{"formula": "InAgCdMgS4", "sg": "Cm, No. 8", "xc": "HSEsol", "remark": "doubtful: it includes the strain energy of another functional's geometry", "Mg2AgInS4–Cd2AgInS4 mixing energy (Cm endmembers as reference) [meV atom⁻¹]": -0.933}